First-principles data

According to HSE06, Hg2S3Se3Zn4 in P3m1 (-2% uniaxial strain along [0001]) has a theoretical VBM–CBM gap of 1.56 eV.